DFT results

compound & symmetry & case & method & remark & ideal tensile strength change (σ$_{alloy}$ − σ$_{host}$)/σ$_{host}$ [%] \\
\hline
AlN & P6$_3$mc & periodically ordered alloy containing 1 B_Al per 8 Al lattice sites, wurtzite structure, neutral Al7BN8 cell of symmetry P3m1, in tension along [0001], other stresses relaxed & r2SCAN meta-GGA & not checked against measurements; earlier instabilities weren't tested & -34.9 \\